DFT results

r2SCAN+rVV10 gives SrPbS2 (P4/mmm) an energy of formation of -1.59 eV per atom.

r²SCAN predicts that SrAuSn2 (P21/m) has an energy of formation of -0.60 eV per atom.

r2SCAN+rVV10 gives CsPuGeS4 (P-1) an energy of formation of -1.40 eV per atom.

r²SCAN gives YMn2Si2C (P4/mmm) an energy of formation of -0.46 eV per atom.